a 6-layer stack of WS2 in AbA BcB CaC AbA BcB AbA stacking, sites lettered from the bottom, anions in capitals | r²SCAN+rVV10 (remark: not checked against measurements) | interlayer binding energy per unit area per interface: 22.39 meV/Å²
amorphous In-Ga oxide (In:Ga = 3:1), In atom (bonded to 5 O; 3.75 Å from the defect) at an O vacancy holding two H (charge 0; as two H on metals; the missing O was bonded to 2 In and 2 Ga; nearest metals Ga at 1.8 Å, In at 2.3 Å, Ga at 2.5 Å, In at 2.6 Å and Ga at 3.5 Å) | DFT (r2SCAN) (remark: not checked against measurements; a learned potential made the glass; with the core hole its sign may differ) | initial-state indium 1s core-electron binding energy minus its mean value in the film without defects: 0.34 eV | defect-induced initial-state shift in the In 1s binding energy of the same atom: -0.05 eV
a-In–Ga–Zn–O with cation ratio In:Ga:Zn = 10:1:1, In atom (bonded to 4 O; 3.43 Å from the defect) at an O vacancy (charge +2; the missing O was bonded to 2 In and 2 Zn; nearest metals Zn at 2.2 Å, In at 2.3 Å, In at 2.5 Å, Zn at 2.5 Å and In at 3.4 Å) | DFT (r2SCAN) (remark: such values missed their lab check, which had only other elements; a learned potential made the glass) | ¹¹⁵In nuclear quadrupole coupling constant (C_Q): -283 MHz | asymmetry parameter η of the electric field gradient tensor: 0.46
abstraction reaction OH + Sb(N(CH3)2)3 → Sb(CH3NCH2)(N(CH3)2)2 + H2O (gas phase) | r²SCAN-D4//ωB97X-D3(BJ) | H(products) − H(reactants) at 298 K: -119.9 kJ/mol
gallium on the arsenic site near the HfO2/GaAs(110) interface, 3.1 Å into the GaAs from interface 1, the upper (110) face of GaAs against HfO2, at a site bonded to 4 Ga, Fermi level at the VBM of GaAs, against α-Ga and grey As | hybrid DFT (HSE06) (remark: one site in one model; a hybrid's energy for a metal is a doubtful reference; not checked against measurements) | ΔE_f, charge state +1: 1.99 eV | ΔE_f, charge state 0: 2.12 eV | ΔE_f, charge state -1: 2.97 eV | ΔE_f, charge state -2: 3.56 eV
InAl3As4 [P-43m], Hf_Al center, atomically ordered alloy | hybrid DFT (HSE06) (remark: this method missed its lab check on levels) | ZPL energy for hole capture by the 0 charge state: 1.64 eV | Franck–Condon shift for hole capture at charge 0: 0.12 eV | vertical emission energy for radiative hole capture by the 0 state: 1.52 eV | emission bandwidth at 300 K for hole capture by a center of charge 0: 0.19 eV
homogeneous gas reaction in which GeH(CH3)3 and Al(CH3)3 swap ligands to yield Ge(CH3)4 and AlH(CH3)2 | transition-state theory with Eckart tunneling on ωB97M-V//ωB97X-D3(BJ) (remark: not checked against measurements) | log10(k_∞/cm³ molecule⁻¹ s⁻¹) at 100 °C: -29.6 | log10(k_∞/cm³ molecule⁻¹ s⁻¹) at 200 °C: -26.6 | log10(k_∞/cm³ molecule⁻¹ s⁻¹) at 300 °C: -24.5 | log10(k_∞/cm³ molecule⁻¹ s⁻¹) at 400 °C: -23.1
TiN [Fm-3m], free-standing 1.06 nm thick (100) film, 5 atomic layers, with 5.6 Cl atoms/nm² adsorbed in an ordered layer on the top face, 300 K, current along [011] | DFT (r2SCAN) (remark: not checked against measurements) | ballistic conductance per width G/W at -0.2 eV relative to the Fermi level: 13.1 G₀/nm | ballistic conductance per width G/W at -0.1 eV relative to the Fermi level: 13.9 G₀/nm | ballistic conductance per width G/W at +0.1 eV relative to the Fermi level: 16.1 G₀/nm | ballistic conductance per width G/W at +0.2 eV relative to the Fermi level: 16.5 G₀/nm
monoclinic HfO2(-111), initially bare, with O replaced by 2 Cl at 3.1 per nm², recoil ejection of HfCl from the surface, outward-normal kick to the whole HfCl group incl. shared ligands, 4 Hf-O, 1 Hf-Cl and 1 Cl-Hf bonds to the surface, Hf 2.33 Å below the highest atom, 1.31 nm² cell, 0 K, one trajectory, 25.31 eV recoil, departing fragment = kicked atoms plus ligands that stayed on them, minus any that broke away | r²SCAN molecular dynamics | KE_⊥ of the departing fragment at 101.2 fs: 5.30 eV | KE_⊥ of the departing fragment at 127.43 fs: 4.04 eV | KE_⊥ of the departing fragment at 155.63 fs: 2.15 eV | KE_⊥ of the departing fragment at 195.96 fs: 1.93 eV | KE_⊥ of the departing fragment at 235.58 fs: 1.82 eV | KE_⊥ of the departing fragment at 284.21 fs: 1.37 eV
InGaZnO4 [P2/m], Rh_Ga center, Ga and Zn ordered in rows, charge 0, spin 1, about Cs symmetry, nucleus: O with 1 Ga at 1.87 Å, 2 Zn at 1.97 to 2.25 Å and 1 Rh at 2.05 Å, 2.05 Å from the atom with the most spin, mean of 2 alike | DD-PBE0 on HSE06 geometries | a_iso(¹⁷O): -28.4 MHz | axial component of the ¹⁷O hyperfine tensor, (A∥ − A_iso)/2: -6.30 MHz | ¹⁷O quadrupole coupling constant: 5.37 MHz | N↑ − N↓ in the atom's Voronoi cell: 0.143 electrons
Ir(111) surface with a 1/4 ML (2×2) oxygen overlayer in fcc hollow sites, C atom (bonded to 2 O and C) of intact adsorbed EtCOOH, 0.98 nm⁻² coverage | RPBE ΔSCF on r²SCAN+rVV10 geometries (remark: not checked against measurements; at best metastable, as a reacted form is lower) | C 1s CLS (reference: C bonded to 2 O and C in gas-phase C2H5CO2H, work function φ of the adsorbate-free surface added): -1.78 eV
α-cristobalite SiO2(101) surface with 4.9 single silanol groups/nm², reaction O-Ta(NMe2)2(OH)2* + H2O → O-Ta(NMe2)(OH)3* + HNMe2 (co-reactant's ligand exchange; following O-H* + Ta(NMe2)5 → O-Ta(NMe2)4* + HNMe2 and then O-Ta(NMe2)4* + H2O → O-Ta(NMe2)3(OH)* + HNMe2 and then O-Ta(NMe2)3(OH)* + H2O → O-Ta(NMe2)2(OH)2* + HNMe2; the grafted Ta is bonded to one O and one OH of the surface), simulation cell of area 1.63 nm² | HSE06-D3(BJ)//r²SCAN+rVV10 | vacuum-referenced LUMO level of the slab after the step and desorption of any gaseous product: -1.90 eV